Computed values

Compound; Space group; System; Functional; Ionization potential [eV]
(213̄0)-oriented VS surface; P6₃/mmc, no. 194; S-terminated, with 2 V, S and S beneath, from the bulk band edges; DFT-r2SCAN; 4.76